Calculated properties

Task: estimate the r2SCAN result for CFeLa (C2/m, No. 12).
Answer: dNN(Fe–C) 1.87 Å and dNN(La–C) 2.64 Å